Simulation summary

PET-OMat-S (machine-learned potential) gives Ga4InN5 in R-3m, No. 166 (biaxial ε_∥ = -0.5%, (0001) plane) a mean atomic volume of 10.3 Å^3/atom.
PBEsol predicts that yttrium metaborate in Ibam, No. 72 (under biaxial strain of +2.4% in the (100) plane, other dimensions fixed) has a m_h* (harmonic average over directions) of 2.260 mₑ, a strain energy of 14.66 meV/atom and a mean biaxial stress (tension positive) of 9.447 GPa.